{"formula": "MgS4Se2Zn5", "sg": "#156", "xc": "DD-PBE0", "calculated band gap [eV]": 2.97}
{"formula": "BaCaCu4N2Si4", "sg": "#65", "xc": "OFR2", "calculated band gap [eV]": 0.00}